Simulation summary

compound & symmetry & case & theory & remark & result & lab value \\
\hline
ordered InTe0.25Se0.25S0.5 & - & freestanding sheet, -1% in-plane uniaxial strain perpendicular to the shortest lattice vector & HSE06@PBE & doubtful & ionization energy 6.34 eV & - \\
YGa2AlP4 & Cm & at 1.5 GPa & PBE & - & calculated band gap 1.12 eV & - \\
ZnSiN2 & P3m1 & - & r2SCAN & - & calculated band gap 1.05 eV & - \\
MgGe$_2$HfO$_5$ & P3m1 & - & LDA & doubtful: it includes the strain energy of another functional's geometry & formation energy -2.24 eV/atom & - \\
α-Bi$_2$SeO$_5$ & Aem2 & +1% [001] uniaxial strain & PBE+D3(BJ) & - & hole mass (harmonic mean over directions) 1.700 m_e; energy relative to the unstrained cell 0.392 meV/atom; uniaxial stress, positive in tension 0.925 GPa & - \\
SnOS & P3m1 & - & vdW-DF & without LO-TO splitting & highest zone-center phonon frequency 364 cm-1 & - \\
ordered Cd$_{0.5}$Zn$_{0.5}$Te & Cm & +3% biaxial strain parallel to (001), zero out-of-plane strain & r2SCAN & - & mean electron effective mass 0.09 m_e & - \\
cubic SrTiO$_3$ & - & - & HSE06 & - & calculated smallest direct gap 3.703 eV & smallest direct gap 3.75 eV (cubic perovskite) \\
VTaGe$_4$ & Pmc2$_1$ & -1% [001] uniaxial strain & r2SCAN & - & density of states within about 0.4 eV of the Fermi level 0.539 states/eV per atom; energy relative to the unstrained cell 1.120 meV/atom; uniaxial stress, positive in tension -2.089 GPa & - \\
IrCo$_5$ & Amm2 & (100) biaxial strain, ε = +2% & PBE & - & density of states within about 0.2 eV of the Fermi level 1.104 states/eV per atom; spin polarisation near the Fermi level -26.21 %; largest spin moment on one atom 1.768 μB; energy relative to the unstrained cell 12.27 meV/atom; mean in-plane stress, positive in tension 8.239 GPa & - \\
Zn4Se2TeS & Fmm2 & - & r2SCAN & - & volume 23.2 Å³/atom & - \\
PbCaTiSnO6 & F-43m & - & PBE & - & volume 12.9 Å³/atom & - \\